DFT results

Within optB88-vdW//rev-vdW-DF2, cyclo[CCCH2CHCCHCH2CH] adsorbed on Pt(111) (remark: the same calculation in rev-vdW-DF2 missed its lab check) is found to have a formation energy relative to CH4(g) and H2(g) of 8.10 eV.

nitrogen substituting for oxygen in amorphous gallium zinc oxide with Ga:Zn = 2:1 (mean over sites, Fermi level at the conduction band minimum, against ½N2 and ½O2) was studied in DFT-HSE06 (remark: a learned potential made the glass; not checked against measurements, and a related check on crystals missed), where its formation energy in charge state +1 equals 6.08 eV and its formation energy in charge state -1 equals 3.21 eV.

Within RPBE//rev-vdW-DF2, Hf(CpH)CpCl adsorbed on Hf/N-terminated HfN(100) (remark: the same calculation in rev-vdW-DF2 missed its lab check) is found to have a formation energy taking Hf(s), CH4(g), HCl(g) and H2(g) as the reference states of 10.00 eV.

Within r2SCAN+rVV10//rev-vdW-DF2, CH adsorbed on Si-terminated Mo3Si(110) with 17.7 × 10¹⁴ atoms/cm² of predeposited Si (1.35 nm² cell) (remark: the same calculation in rev-vdW-DF2 missed its lab check on clean surfaces; the surface itself rearranges; an adsorbed state may be short-lived; the search may have missed a lower arrangement of the layer) is found to have a formation energy relative to CH4(g) and H2(g) of 0.91 eV and an adsorption energy relative to that on the clean surface (positive = destabilized) of -0.57 eV.